DD-r2SCAN predicts that the $\mathrm{Ni_{Si}}$ defect in 3C-silicon carbide (spin-polarized, total moment 1 μB at charge state +1 and 2 μB at charge state 0) (remark: such values missed their lab check) has an emission linewidth at 0 K for electron capture by the +1 charge state of 0.35 eV.
r2SCAN+rVV10 on r2SCAN geometries gives an interstitial Ga impurity in hydrogenated silicon carbonitride dielectric (amorphous SiCN:H, [H] = 21 at.%) (q = 0 e, averaged over the simulation cells) (remark: not checked against measurements; the glass is a bond-switching model; charge or spin leaves the guest in some cells; the guest binds to a flaw of the glass in some cells) a migration barrier over 10 Å from the lowest-energy site of 3.48 eV.
rev-vdW-DF2//r2SCAN+rVV10 gives the reaction Ru(dmpd)2 → C14H21Ru* + H* (by C-H scission; Ru(dmpd)2 = bis(2,4-dimethylpentadienyl)ruthenium) on bare Ru(0001) surface (1.01 nm² of surface per supercell) (remark: not checked against measurements) a reaction energy to the adsorbed products relative to the separated reactants (annealed surface) of -3.70 eV.
PBE0-D3(BJ)//ωB97X-D3(BJ) predicts that the gas-phase dissociative ionization e⁻ + SnCl2(C2H4) → SnCl(C2H4) + Cl⁺ + 2 e⁻ (remark: not checked against measurements) has a thermochemical threshold E$_{th}$(0 K) of 16.63 eV.
r2SCAN meta-GGA predicts that an In atom (with a share of the trapped electrons; neighbours O at 2.12, 2.14 and 2.19 Å; nearest metal Zn at 2.57 Å; 3.12 Å from the defect) at interstitial H (charge -1; as a hydroxyl; nearest metals Zn at 2.6 Å, In at 2.7 Å, Ga at 2.7 Å, Zn at 2.8 Å and Ga at 2.9 Å) in amorphous InGaZnO4 of low density (4.75 g/cm³) (remark: not checked against measurements; a learned potential made the glass; metals trap two of the electrons, and in HSE06 such forms are almost never as stable as charge +1; includes a lasting rearrangement of the glass; without the cell's charged background, about 0.2 eV higher per unit of positive charge; with the core hole its sign may differ) has an initial-state ΔBE(In 1s) vs. the In mean in the defect-free film of 0.21 eV and an initial-state In 1s core-level shift (CLS) from the same atom's binding energy in the pristine structure of 0.30 eV.
DFT (PBEsol) predicts that the tetragonal polymorph of HfO$_2$ (P42/nmc) with cerium replacing 3.12% of the host cations (fully relaxed, single Hf$_{31}$CeO$_{64}$ SQS) has a min(a$_{pc}$, b$_{pc}$, c$_{pc}$) of 5.056 Å, an intermediate edge length of the pseudocubic cell of 5.056 Å and a longest pseudocubic lattice constant of 5.175 Å.
r2SCAN+rVV10 gives the reaction SiH2* → SiH* + H* (decomposition of an adsorbed fragment; the group's H moves to a surface Si atom that is bonded to its site) bridging neighbouring atoms of two dimers in one row (Si and Si) on otherwise clean Si(001)-(2×1) with one subsurface P atom directly below the reaction site (slab model with a 2.36 nm² lateral cell) a transition-state interatomic distance of the H–Si bond made in the reaction of 2.28 Å, a TS bond length of the Si–H bond that is cleaved of 1.55 Å and a lower-bound estimate of the transition structure's imaginary frequency of 203 cm-1.
LC-ωPBE-D3(BJ)/SMD//B3LYP-D4 with no outer waters gives the aqueous conversion of [La(OH)2(H2O)5]⁺ (distorted pentagonal bipyramidal, singlet) to [La(OH)2(H2O)4]⁺ (octahedral, singlet) (water gained or lost referenced to the liquid) (remark: not checked against measurements) a standard Gibbs energy difference (products − reactants) at 25 °C of -9.2 kJ mol⁻¹.
r2SCAN+rVV10 predicts that polar orthorhombic (Pca21) ZrO2 with Al on 6.25% of the cation sites and compensating vacancies on 1.56% of the O sites (stress-free, one quasi-random Zr30Al2O63 cell, uniform polarization reversal with the polar and spacer layers swapping roles) has a mean anion displacement relative to the cations of 0.419 Å and an anion effective charge Z$_{eff}$ averaged over its displacement of -1.98 e.
DFT (PBEsol) gives the band of the Si-N stretch of NH2 bonded to Si (mixed with the motion of the slab's own bonds; 4 modes per cell) on (2×1)-reconstructed Si(100) surface with each dimer capped by one NH$_2$ and one H and all NH$_2$ on the same side of the row (computational cell 1.2 nm² in area) (remark: not checked against measurements; rough, from few k-points) an in-plane infrared intensity I$_x$ + I$_y$ per cell of 120 km/mol.
RPBE on rescaled r2SCAN geometries predicts that a free-standing 1.06 nm thick (110) film of IrAl (space group Pm-3m) (5 atomic layers, with 7.9 Cl atoms/nm² adsorbed in an ordered layer on the top face) has an electronic density of states D(E$_F$) per atom of the conducting material of 0.307 states/(eV atom).
DD-RSH-CAM gives the $\mathrm{N_{Sb}}$ defect in indium antimonide-I (remark: this charge state isn't settled) a distance between N and its nearest neighbor In in the 0 charge state of 2.30 Å and an off-centre displacement of the N atom at charge 0 of 0.00 Å.
DD-r2SCAN gives the $\mathrm{S_{O}}$ defect in bixbyite indium(III) oxide (space group Ia$\bar{3}$) (spin-polarized, total moment 0 μB at charge state +6 and 1 μB at charge state +5) (remark: it has rearranged away from the named sites; the same atoms are lower as another defect; a lower electronic state was found; one charge is never the lowest (negative U); an unsure charge correction; one vibration describes it poorly; from an extrapolated curve; such barriers missed their lab check, and real ones can be far lower) an E$_b$,n (classical, CC diagram, q = +6 before capture) of 0.26 eV and a Marcus electron-capture barrier, q = +6 of 0.16 eV.
r2SCAN meta-GGA predicts that an O atom (bonded to 2 In, 1 Ga and 1 Zn; 3.15 Å from the defect) at interstitial H (charge -1; as H on metal; nearest metals In at 1.8 Å, In at 2.0 Å, In at 3.0 Å, Ga at 3.0 Å and Zn at 3.2 Å) in amorphous mixed oxide of indium, gallium and zinc in the atomic proportions 2:1:2 (remark: not checked against measurements; a learned potential made the glass; usually not the lowest form at this charge; without the cell's charged background, about 0.2 eV higher per unit of positive charge; with the core hole its sign may differ) has an initial-state ΔBE(O 1s) vs. the O mean in the defect-free film of -0.34 eV and an initial-state O 1s core-level shift (CLS) from the same atom's binding energy in the pristine structure of -0.14 eV.
transition-state theory on HSE06-D3(BJ)//r2SCAN+rVV10 gives the reaction Si-H* + SiHCl3 → Si-Cl* + SiH2Cl2 on Si0.5Ge0.5(100)-(2×1), with one H on each dimer atom (1.22 nm² cell, gas at 10 Pa) (remark: r2SCAN+rVV10 missed its lab check on sticking probabilities; one random arrangement of the alloy; with estimated vibrations) a log10 k$_{fwd}$ (k$_{fwd}$ in s⁻¹, adsorbed reactant) at 250 °C of -2.3.
ωB97M-V without VV10//ωB97X-D3(BJ) gives gaseous IrCp(PMe3) (name: (cyclopentadienyl)(trimethylphosphine)iridium) an electric dipole moment of 2.66 D.
DFT-LDA predicts that rutile TiO$_2$ with 1 Ti replaced by Sn in a supercell of 8 formula units ((110) film clamped to the lattice of IrO2, space group P1, the ideal rutile cell's axes a ≤ b, single domain at 0 K and fixed strain) (remark: the same calculation in r2SCAN+rVV10 missed its lab check; the cell is polar, so this may be a frozen ferroelectric's response; undoped rutile TiO2 comes out much too soft) has a min. principal dielectric constant (static) of 121, a middle eigenvalue of the static dielectric tensor of 167 and an ε$_{static}$ (largest eigenvalue) of 415.
r2SCAN meta-GGA predicts that P substituting for Rh at the Σ3 (111)[1-10] symmetric tilt grain boundary in CsCl-type RhAl (one solute atom per 0.61 nm²) (remark: not checked against measurements; the fracture surfaces are metastable) has a Δ(2γ_int) per solute atom in the Rice-Wang model, solute at its most stable site on either fracture surface (negative = embrittling) of -1.62 eV, a change in the Griffith work of interfacial separation due to the solute (most stable site on either fracture surface) of -0.42 J/m2 and an energy to transfer the solute from a substitutional site in bulk RhAl to its most stable site on either fracture surface of -3.82 eV.
ωB97X-D3(BJ) predicts that gaseous SnF(dmamp) (name: (1-dimethylamino-2-methyl-2-propoxo)fluorotin) has a r(Sn-F) of 1.988 Å, a r(Sn-O) of 2.003 Å, a r(Sn-N) of 2.360 Å, a F–Sn–N valence angle of 83 °, a F–Sn–O valence angle of 97 ° and a N–Sn–O valence angle of 75 °.
HSE06 at r2SCAN's lattice gives the $\mathrm{N_{i}}$-$\mathrm{Si_{Hf}}$ associate in baddeleyite-type hafnia (q = -1, 4-coordinate O site, point group C1) an average Si–O bond length over 3 bonds to the defect Si of 1.662 Å and a N–O bond length at the defect of 1.427 Å.
r2SCAN+rVV10 predicts that the etch step CF3I(g) → CF3 (on 2 Mg and 1 O) + I (on 2 Mg) (CF3I breaking its C-I bond) on (100) face of MgO with no preadsorbed species (simulation box with 1.41 nm² in-plane area) has a change Δp in the outward component of the cell's electric dipole moment from the starting surface to the final state with products adsorbed of -1.14 e Å.
scalar-relativistic PBE0 gives an isolated pair of neutral C and Ar atoms (lowest electronic state found, relative to the separate atoms) (remark: not checked against measurements) an energy relative to the separated atoms at R = 2.4 Å of -0.013 eV.
RPBE//r2SCAN+rVV10 gives the reaction nPrCOOH → C4H7O2* + H* (by O-H scission, with the H going to the surface's N; nPrCOOH = butanoic acid) on clean TiN (100) facet (1.16 nm² of surface per supercell) (remark: not checked against measurements) a reaction energy from the separated reactants to the adsorbed products of -0.64 eV.
ωB97M-V//ωB97X-D3(BJ) predicts that the gas-phase dissociation HfCl3(dmp)⁻ → HfCl2(dmp) + Cl⁻ (dmp: 3-dimethylaminopropyl) (remark: not checked against measurements) has a dissociation energy D_0 of 2.18 eV.
r2SCAN meta-GGA predicts that ZrO$_2$:Y (Pca2₁, 6.25% cation-site substitution, 1.56% of O sites vacant for charge balance) ((111)-oriented film at +2% epitaxial strain, biaxial, one Zr$_{30}$Y$_2$O$_{63}$ special quasirandom structure, uniform switching through the t-phase) (remark: the same calculation in r2SCAN+rVV10 missed its lab check; the tetragonal structure is distorted; real films switch at far lower fields) has an ideal coercive field from the steepest point of the switching energy profile, forward of 7.4 MV/cm and an ideal coercive field from the steepest point of the switching energy profile, backward of 3.5 MV/cm.
DFT (PBEsol) gives polar orthorhombic (Pca21) HfO$_2$ with Sn on 6.25% of the cation sites (fully relaxed, one Hf$_{30}$Sn$_2$O$_{64}$ SQS, uniform shift-across (SA) switching path through Pbcm, O passing through the cation planes) (remark: not checked against measurements) a polarization reversal barrier of 168.6 meV per formula unit, an energy of the polarization-reversed state with respect to the starting state, for a fixed dopant arrangement of 0.2 meV per formula unit and a half of the polarisation reversal 2P_s along the c-axis of 69.2 μC cm⁻².
CCSD(T)//ωB97X-D3(BJ) gives TiO⁻ formation by electron attachment to gas-phase TiOI with loss of a neutral iodine atom (remark: not checked against measurements; some of this molecule's thresholds have a large triples correction) a thermochemical threshold E$_{th}$(0 K) of 1.95 eV.
HISS predicts that oxygen vacancy (V_O) in the vicinity of the Al$_2$O$_3$/Si(001) interface (Al$_2$O$_3$ on the top face of Si(001), site bonded to 3 Al in the amorphous Al$_2$O$_3$, 6.7 Å from interface 1) (remark: one site in one model; a metastable level in HSE06; includes a wider rearrangement of the stack; not converged with the cell's size; the same calculation in HSE06 missed its lab check) has a +1/0 trap level above the silicon valence band edge of 0.72 eV.
PBE0-D3(BJ)//ωB97X-D3(BJ) predicts that the gas-phase dissociative ionization e⁻ + Me2S → SMe + CH3⁺ + 2 e⁻ (parent molecule: dimethyl sulfide) (remark: not checked against measurements) has a thermochemical threshold E$_{th}$(0 K) of 13.03 eV.
HSE06 + Boltzmann transport with a constant relaxation time predicts that tetragonal Ir$_2$LaAs$_2$ (space group P4/nmm) (cell and coordinates from the r²SCAN meta-GGA) (remark: the same calculation in r2SCAN missed its lab check on Hall coefficients for a constant mean free path) has an ordinary low-field Hall coefficient R$_H$ for B ∥ a at 295 K (negative for electrons) of 2.73 ×10⁻¹⁰ m³/C, a low-field ordinary Hall coefficient R$_H$ at 295 K for B ∥ c of 4.17 ×10⁻¹⁰ m³/C and an ordinary Hall coefficient R$_0$ in the weak-field limit at 295 K, averaged over directions (negative for electron-like carriers) of 3.21 ×10⁻¹⁰ m³/C.
HSE06 on r2SCAN geometries gives a Zn atom (bonded to 4 O at 1.88 to 2.02 Å) in amorphous mixed oxide of indium, gallium and zinc in the atomic proportions 1:3:6 (quenched structure 4, no defects) (remark: such values missed their lab check; a learned potential made the glass) a ⁶⁷Zn NMR quadrupolar coupling parameter C_Q of 14.3 MHz.
transition-state theory on optB88-vdW//r2SCAN+rVV10 predicts that the reaction RuO4 → RuO4* (in which the surface's Si-N bond parts) at a full inhibitor layer of methanesulfonic acid (bound by MeSO3H + NH2* → CH3SO3* + NH3; 3.4 per nm²) on non-crystalline Si$_3$N$_4$ with 4.3 surface NH$_2$ and 4.3 surface NH per square nanometer (supercell area 1.16 nm², p$_{gas}$ = 10 Pa) (remark: not checked against measurements; a structure isn't fully relaxed; from a constrained structure, not a true saddle; its edge-sharing tetrahedra may be unusually reactive; its electronic state is in doubt; one patch of a glass that a learned potential made; other bonds change too; the final products' energy is unknown; the slab has a lower form; with estimated vibrations) has a log10 of the net turnover frequency in s⁻¹ at 150 °C, neglecting competing reactions of -61.2, a log10 of the net turnover frequency in s⁻¹ at 250 °C, neglecting competing reactions of -49.3 and a log10 of the net turnover frequency in s⁻¹ at 350 °C, neglecting competing reactions of -41.3.